Simulation summary

Formula, Space group, Theory, Result
La2PtCuZn4, No. 38, DFT-r2SCAN, electric field gradient V_zz at Pt 43.9 ×10²¹ V/m²; Pt quadrupolar asymmetry parameter η_Q 0.05
BaMgPt2In, No. 119, DFT-r2SCAN, electric field gradient V_zz at Pt -20.8 ×10²¹ V/m²; Pt quadrupolar asymmetry parameter η_Q 0.68
CuAuZn, No. 107, DFT-r2SCAN, electric field gradient V_zz at Au -9.76 ×10²¹ V/m²; Au quadrupolar asymmetry parameter η_Q 0.00
Ca8Ga2Al, No. 12, DFT-r2SCAN, electric field gradient V_zz at Ga -3.74 ×10²¹ V/m²; Ga quadrupolar asymmetry parameter η_Q 0.69; magnitude of C_Q(Ga) 15.5 MHz; highest nuclear quadrupole resonance frequency of gallium 8.33 MHz; electric field gradient V_zz at Al 1.07 ×10²¹ V/m²; Al quadrupolar asymmetry parameter η_Q 0.37
La2Cu4AuGe3, P-4m2, DFT-r2SCAN, electric field gradient V_zz at Au 23.3 ×10²¹ V/m²; Au quadrupolar asymmetry parameter η_Q 0.00
TiIrSi, No. 62, DFT-r2SCAN, electric field gradient V_zz at Ir -8.02 ×10²¹ V/m²; Ir quadrupolar asymmetry parameter η_Q 0.48
Sr8ZnSn2, No. 12, DFT-r2SCAN, electric field gradient V_zz at Zn -1.65 ×10²¹ V/m²; Zn quadrupolar asymmetry parameter η_Q 0.53; magnitude of C_Q(Zn) 4.87 MHz; highest nuclear quadrupole resonance frequency of zinc 1.39 MHz; electric field gradient V_zz at Sn 4.77 ×10²¹ V/m²; Sn quadrupolar asymmetry parameter η_Q 0.98
MnPt2Au, I4/mmm, DFT-r2SCAN, electric field gradient V_zz at Au -11.5 ×10²¹ V/m²; Au quadrupolar asymmetry parameter η_Q 0.00; magnitude of C_Q(Au) 152 MHz; highest nuclear quadrupole resonance frequency of gold 76.1 MHz
Y2ScPt2In3, No. 38, DFT-r2SCAN, electric field gradient V_zz at Pt 28.1 ×10²¹ V/m²; Pt quadrupolar asymmetry parameter η_Q 0.26
YPtSi, I41md, DFT-r2SCAN, electric field gradient V_zz at Pt 32.1 ×10²¹ V/m²; Pt quadrupolar asymmetry parameter η_Q 0.15
SrCuAuP, No. 129, DFT-r2SCAN, electric field gradient V_zz at Au 39.8 ×10²¹ V/m²; Au quadrupolar asymmetry parameter η_Q 0.00; magnitude of C_Q(Au) 526 MHz; highest nuclear quadrupole resonance frequency of gold 263 MHz
La2IrGe3, No. 69, DFT-r2SCAN, electric field gradient V_zz at Ir 33.6 ×10²¹ V/m²; Ir quadrupolar asymmetry parameter η_Q 0.11; magnitude of C_Q(Ir) 664 MHz; highest nuclear quadrupole resonance frequency of iridium 333 MHz
Cu6AuZn12, No. 148, DFT-r2SCAN, electric field gradient V_zz at Au 2.12 ×10²¹ V/m²; Au quadrupolar asymmetry parameter η_Q 0.00
WCo4Ni15, No. 123, DFT-r2SCAN, electric field gradient V_zz at W 0.10 ×10²¹ V/m²
La3Pd2PtSn3, No. 189, DFT-r2SCAN, electric field gradient V_zz at Pt 4.16 ×10²¹ V/m²; Pt quadrupolar asymmetry parameter η_Q 0.00
Zr3Pt2, No. 127, DFT-r2SCAN, electric field gradient V_zz at Pt 36.9 ×10²¹ V/m²; Pt quadrupolar asymmetry parameter η_Q 0.14
Pt2TiGa, Pmmn, DFT-r2SCAN, electric field gradient V_zz at Pt -3.90 ×10²¹ V/m²; Pt quadrupolar asymmetry parameter η_Q 0.59
Ru7IrO16, No. 71, DFT-r2SCAN, electric field gradient V_zz at Ir -20.2 ×10²¹ V/m²; Ir quadrupolar asymmetry parameter η_Q 0.86; magnitude of C_Q(Ir) 398 MHz; highest nuclear quadrupole resonance frequency of iridium 222 MHz
HgGaSbTe, No. 160, r2SCAN+rVV10, electric field gradient V_zz at Hg -16.9 ×10²¹ V/m²; Hg quadrupolar asymmetry parameter η_Q 0.00; magnitude of C_Q(Hg) 158 MHz; highest nuclear quadrupole resonance frequency of mercury 79.2 MHz
BaMgAu2Al2, P-3m1, DFT-r2SCAN, electric field gradient V_zz at Au 10.6 ×10²¹ V/m²; Au quadrupolar asymmetry parameter η_Q 0.00; magnitude of C_Q(Au) 140 MHz; highest nuclear quadrupole resonance frequency of gold 70.1 MHz
MoPd2Au, No. 166, DFT-r2SCAN, electric field gradient V_zz at Mo 1.42 ×10²¹ V/m²; magnitude of C_Q(Mo) 0.754 MHz; highest nuclear quadrupole resonance frequency of molybdenum 0.226 MHz
SrIrF6, No. 12, DFT-r2SCAN, electric field gradient V_zz at Ir -39.8 ×10²¹ V/m²; Ir quadrupolar asymmetry parameter η_Q 0.05
Nb2VPd9, No. 123, DFT-r2SCAN, electric field gradient V_zz at Nb 0.38 ×10²¹ V/m²; Nb quadrupolar asymmetry parameter η_Q 0.00; magnitude of C_Q(Nb) 2.92 MHz; highest nuclear quadrupole resonance frequency of niobium 0.486 MHz; electric field gradient V_zz at V 1.59 ×10²¹ V/m²; V quadrupolar asymmetry parameter η_Q 0.00
C10H16Br3HgN, No. 2, r2SCAN+rVV10, electric field gradient V_zz at Hg 30.4 ×10²¹ V/m²; Hg quadrupolar asymmetry parameter η_Q 0.60
La4Zn2In, No. 166, DFT-r2SCAN, electric field gradient V_zz at Zn -0.98 ×10²¹ V/m²; Zn quadrupolar asymmetry parameter η_Q 0.00; magnitude of C_Q(Zn) 2.88 MHz; highest nuclear quadrupole resonance frequency of zinc 0.863 MHz; electric field gradient V_zz at In -4.03 ×10²¹ V/m²; In quadrupolar asymmetry parameter η_Q 0.00
NaAuPo, Pnma, r2SCAN+rVV10, electric field gradient V_zz at Au -35.1 ×10²¹ V/m²; Au quadrupolar asymmetry parameter η_Q 0.46
Rb4IrO4, No. 12, DFT-r2SCAN, electric field gradient V_zz at Ir 54.1 ×10²¹ V/m²; Ir quadrupolar asymmetry parameter η_Q 0.01; magnitude of C_Q(Ir) 1068 MHz; highest nuclear quadrupole resonance frequency of iridium 534 MHz
K2Hg2PtCl8, No. 12, r2SCAN+rVV10, electric field gradient V_zz at Hg -49.8 ×10²¹ V/m²; Hg quadrupolar asymmetry parameter η_Q 0.34
Ca3Pt2Sn4, No. 12, DFT-r2SCAN, electric field gradient V_zz at Pt 16.3 ×10²¹ V/m²; Pt quadrupolar asymmetry parameter η_Q 0.15
Sc2IrGe2, C2/m, DFT-r2SCAN, electric field gradient V_zz at Ir 21.8 ×10²¹ V/m²; Ir quadrupolar asymmetry parameter η_Q 0.31; magnitude of C_Q(Ir) 430 MHz; highest nuclear quadrupole resonance frequency of iridium 218 MHz
Ba7Pt3, No. 186, DFT-r2SCAN, electric field gradient V_zz at Pt 10.3 ×10²¹ V/m²; Pt quadrupolar asymmetry parameter η_Q 0.00
BaAuSn2, Cmcm, DFT-r2SCAN, electric field gradient V_zz at Au -7.85 ×10²¹ V/m²; Au quadrupolar asymmetry parameter η_Q 0.81